DFT results

PBE spin-spin tensor predicts that VV in its neutral charge state with germanium in the side position and tin in the back position in 3C-SiC subjected to a strain of (+2, +2, +1)% has a zero-field splitting parameter D of 1344 MHz.